Q: What does r2SCAN give for GaS in R3m, no. 160 (carriers: electrons, per-atom: 0.05)?
A: The r2SCAN superconducting transition temperature at a doping of 0.05 electrons per atom is 10.7 K, the r2SCAN superconducting transition temperature from anisotropic theory with 0.05 added electrons per atom is 11.0 K, the r2SCAN electron-phonon coupling constant λ at a doping of 0.05 electrons per atom is 0.96 and the logarithmic moment ω_log of the r2SCAN Eliashberg spectral function at a doping level of 0.05 e⁻/atom is 14.5 meV.